Q: What does r2SCAN+U+rVV10 give for Tl3Cd2MnCl9 (P-3m1)?
A: The largest spin moment within a sphere is 4.44 μB.

Q: What does HSE06 give for tetragonal SnLaOS2 (P4/nmm)?
A: The theoretical band gap is 0.0 eV.

Task: estimate the r2SCAN+U result for tetragonal lanthanum copper americium oxide La3Cu2AmO8 (P4mm).
Answer: mean Bader basin volume (La) 17.7 Å³, mean Bader basin volume (Cu) 12.4 Å³, mean Bader basin volume (Am) 16.4 Å³ and mean Bader basin volume (O) 12.7 Å³

Q: What does r2SCAN give for orthorhombic intermetallic SrLaNi2 (Amm2)?
A: The permittivity at 633 nm (ε1) is 0.05 and the permittivity at 633 nm (ε2) is 17.

Task: estimate the r2SCAN+rVV10 result for C16H19BrO3 (P-1).
Answer: theoretical least direct gap 3.64 eV

Q: What does r2SCAN+U give for monoclinic AgTiS2O8 (C2/m)?
A: The shear modulus is 19.8 GPa, the Young's modulus is 51.6 GPa, the Poisson ratio is 0.30, the density is 3.66 g/cm³, the hydrostatic bulk modulus is 28.4 GPa and the universal anisotropy index is 4.1.

Task: estimate the r2SCAN result for tetragonal intermetallic VRhIrGa (I-4m2).
Answer: mean spins with what they induce (V) 0.91 μB

Task: estimate the r2SCAN result for tetragonal lanthanum silver tin germanide LaAg2SnGe (I4mm).
Answer: colour CIELAB (L*) 76, colour CIELAB (a*) -1, colour CIELAB (b*) 0.00 and colour CIELAB (C*) 1

Task: estimate the r2SCAN+rVV10 result for monoclinic Ba2GeSe2S2 (P21/m).
Answer: electron effective mass 0.65 electron masses

Q: What does r2SCAN give for rhombohedral calcium platinum aluminum germanide CaPtAl4Ge2 (R-3m)?
A: The reflectance (450 nm) is 46 %, the reflectance (550 nm) is 41 %, the reflectance (633 nm) is 39 % and the reflectance (650 nm) is 41 %.

Task: estimate the r2SCAN result for monoclinic ScNaSi2O6 (C2/c).
Answer: shear modulus 64.3 GPa, Young's modulus 162 GPa, Poisson ratio 0.26, density 3.21 g/cm³, hydrostatic bulk modulus 110 GPa and universal anisotropy index 0.52

Q: What does r2SCAN give for hexagonal intermetallic Ba4SrAl5Sn (P-6m2)?
A: The shear modulus is 23.2 GPa, the Young's modulus is 56.6 GPa, the Poisson ratio is 0.22, the density is 4.25 g/cm³, the hydrostatic bulk modulus is 33.4 GPa and the universal anisotropy index is 0.03.

Q: What does r2SCAN give for triclinic CuRaP2O7 (P-1)?
A: The electron density of states mass is 16 m_e, the effective density of conduction states at 300 K is 1.6e+21 per cm³, the distance to the next conduction band of its spin is 0.00 eV, the hole density of states mass is 20 m_e, the effective density of valence states at 300 K is 2.3e+21 per cm³ and the distance to the next valence band of its spin is 0.04 eV.

Task: estimate the r2SCAN+rVV10 result for triclinic C18H36La2O18S6 (P-1).
Answer: formation energy -0.8 eV per atom

Task: estimate the r2SCAN shifted to the HSE06 gap + spin-orbit coupling result for monoclinic sodium silver bismuth sulfide NaAg2Bi3S6 (C2/m).
Answer: theoretical onset above band gap 0.60 eV, onset of direct absorption at 10 per μm 1.82 eV, direct absorption at 589 nm 29 per μm and efficiency of an ideal solar cell 0.5 μm thick by direct absorption 16.1 %

Q: What does r2SCAN+rVV10 give for KNa2Sn2I7 (Imm2)?
A: The theoretical least direct gap with spin-orbit coupling is 0.84 eV.

Task: estimate the r2SCAN result for tetragonal intermetallic Hf4RuRh3 (P4/mmm).
Answer: states at Fermi level with spin-orbit coupling 0.78 per eV per atom and cohesive energy with spin-orbit coupling 6.62 eV/atom

Task: estimate the r2SCAN+rVV10 result for orthorhombic intermetallic K3InBi2 (Ibam).
Answer: electrons per atom (filled shells, K 3p) 6.0, band centre from the valence band top (filled shells, K 3p) -14.79 eV, electrons per atom (filled shells, In 5s) 1.2, band centre from the valence band top (filled shells, In 5s) -4.91 eV, electrons per atom (filled shells, In 5p) 1.9 and electrons per atom (filled shells, Bi 6s) 1.7

Q: What does r2SCAN give for orthorhombic samarium cobalt germanide SmCoGe (Pnma)?
A: The mean Bader charge (Sm) is 1.38 e, the mean Bader charge (Co) is -0.41 e and the mean Bader charge (Ge) is -0.97 e.

Task: estimate the r2SCAN result for orthorhombic intermetallic Mg8Ir2Pd (Immm).
Answer: absorption of a small sphere in water (400 to 700 nm) 20 μm²/μm³ and absorption of a small sphere in water (700 to 1350 nm) 4.8 μm²/μm³

Q: What does r2SCAN give for Y5Co2Pd (I4/mcm)?
A: The mean Bader basin volume (Y) is 19.2 Å³, the mean Bader basin volume (Co) is 26.4 Å³ and the mean Bader basin volume (Pd) is 39.5 Å³.

Q: What does r2SCAN+rVV10 give for Ba4AuBi2 (R-3m)?
A: The nearest neighbours (Ba–Au) is 3.48 Å and the nearest neighbours (Ba–Bi) is 3.53 Å.

Q: What does r2SCAN+rVV10 give for Tl2Sc2US6 (C2/m)?
A: The electrons per atom (filled shells, Tl 6s) is 1.9, the band centre from the valence band top (filled shells, Tl 6s) is -4.81 eV, the electrons per atom (filled shells, Tl 6p) is 0.9, the electrons per atom (filled shells, Sc 3d) is 1.6, the electrons per atom (filled shells, U 6d) is 2.4 and the electrons per atom (filled shells, U 5f) is 2.9.

Task: estimate the r2SCAN result for orthorhombic Ni2GeP (Pbcm).
Answer: states at the Fermi level 0.48 per eV per atom